Calculated properties

CuAu-ordered InGaSb₂ by AM05 -> calculated E_gap 0.0 eV [experiment: Ga0.5In0.5Sb (alloy, F-43m): band gap 0.34 eV]
rhombohedral NaInF₄ in R3̄m, No. 166 by DFT (PBE) -> E_f -2.7 eV per atom
rhombohedral GeSi₇ in R3, No. 146 by DFT-LDA -> volume per atom 18 Å³/atom
ThCr2Si2-type BaPd₂As₂ by revPBE -> E_f -0.8 eV per atom